compound, space group, theory, result
PbBaBr4, "P4/mmm, #123", r2SCAN+rVV10, ΔE_hull 44 meV per atom; cohesive energy 3.64 eV per atom; mass density 5.26 g/cm^3; spin-orbit-corrected formation energy per atom -1.708 eV per atom
Sc4CS, Imma, r²SCAN, per-atom electron population of the occupied Sc(3d) states 1.8; Sc 3d-band center vs. E_F (occupied states) -1.86 eV; per-atom electron population of the occupied C(2p) states 3.5; C 2p-band center vs. E_F (occupied states) -2.54 eV; per-atom electron population of the occupied S(3p) states 4.7; S 3p-band center vs. E_F (occupied states) -5.37 eV
SnInNb6, "Amm2, #38", r²SCAN, average volume of niobium atoms by Bader partitioning 17.7 Å3; average volume of indium atoms by Bader partitioning 21.0 Å3; average volume of tin atoms by Bader partitioning 23.0 Å3
LiGeVTe3, "P2_1/m, #11", HSE, calculated bandgap energy 0.51 eV
InCo4Nb, "F-43m, #216", r²SCAN, "ħω_p (intraband, unscreened) 2.38 eV; position of the lowest plasmon resonance 15.15 eV; plasmonic quality factor −ε_1/ε_2 at 633 nm 0.06; fraction of incident sunlight absorbed by an opaque specimen 38 %; T_vis of a 10 nm film 21 %; mean imaginary dielectric constant ε₂ due to interband transitions at wavelengths of 800 to 2500 nm 61"
Cu4YCa2Ge4, "Immm, #71", r²SCAN, stiffness coefficient c44 54.2 GPa; stiffness coefficient c55 53.6 GPa; stiffness coefficient c66 69.0 GPa
Ga2PdIrCa, "P4/nmm, #129", r²SCAN, "ε″ (interband, 0.5 eV) 76; ε″ (interband, 0.75 eV) 79; ε″ (interband, 1 eV) 40; ε″ (interband, 1.25 eV) 28; ε″ (interband, 1.5 eV) 20; ε″ (interband, 2 eV) 17"
CrNi12Sb3, P4/mmm, r²SCAN, average volume of chromium atoms by Bader partitioning 10.0 Å3; average volume of nickel atoms by Bader partitioning 11.4 Å3; average volume of antimony atoms by Bader partitioning 16.1 Å3
Pt2TiScSr, "I-4m2, #119", r²SCAN, elastic shear modulus 31.3 GPa; E-modulus 84.6 GPa; negative ratio of transverse to axial strain 0.35; mass density 8.57 g/cm^3; bulk modulus B 94.9 GPa; A_U 0.09
BaAg8In4, I4/mmm, r²SCAN, Ag–Ag nearest-neighbor distance 2.86 Å; Ag–In nearest-neighbor distance 2.86 Å; Ba–Ag nearest-neighbor distance 3.49 Å
C18H19NO2, "P-1, #2", r2SCAN+rVV10, C–H nearest-neighbor distance 1.08 Å; C–O nearest-neighbor distance 1.22 Å; C–C nearest-neighbor distance 1.39 Å; C–N nearest-neighbor distance 1.40 Å
C6H10Br2Cl2CuN8, "P2_1/c, #14", r2SCAN+rVV10, average volume of copper atoms by Bader partitioning 11.3 Å3; average volume of carbon atoms by Bader partitioning 8.1 Å3; average volume of nitrogen atoms by Bader partitioning 12.0 Å3; average volume of hydrogen atoms by Bader partitioning 5.4 Å3; average volume of bromine atoms by Bader partitioning 33.4 Å3; average volume of chlorine atoms by Bader partitioning 29.0 Å3
Y4Sb2PTe, "P2/m, #10", r2SCAN+rVV10, spectral width of the hyperbolic regime 0.00 eV; mean imaginary dielectric constant ε₂ due to interband transitions at wavelengths of 800 to 2500 nm 3.0
MoLi7O6, "P1, #1", HSE, maximum absolute site-projected moment within Mo spheres 0.51 μ_B
AlPt5Si, "P4/mmm, #123", r²SCAN, calculated bandgap energy 0.00 eV
C16H10Cl4O6Zn, "P-1, #2", r2SCAN+rVV10, B_0 15 GPa